Task: estimate the transition-state theory on ωB97M-V//r2SCAN+rVV10 result for the reaction O-TiCl3* + H2O → O-TiCl2(OH)* + HCl (co-reactant's ligand exchange; following O-H* + TiCl4 → O-TiCl3* + HCl; the grafted Ti is bonded to one O and one OH of the surface) on amorphous InGaZnO4 with 6.9 OH per nm² (1.16 nm² cell) (remark: r2SCAN+rVV10 missed its lab check on barriers; one patch of a glass that a learned potential made; the products lie above the transition state).
Answer: log10 of the rate of crossing the barrier in s⁻¹ (from the gas at 1 Torr, per free site, 100 °C) 3.4, log10 of the rate of crossing the barrier in s⁻¹ (from the gas at 1 Torr, per free site, 200 °C) 3.1, log10 of the rate of crossing the barrier in s⁻¹ (from the gas at 1 Torr, per free site, 300 °C) 2.9, log10 of the rate of crossing the barrier in s⁻¹ (from the gas at 1 Torr, per free site, 400 °C) 2.8, log10 of the rate constant of crossing the barrier in s⁻¹ (from the adsorbed state, 100 °C) 4.3 and log10 of the rate constant of crossing the barrier in s⁻¹ (from the adsorbed state, 200 °C) 6.2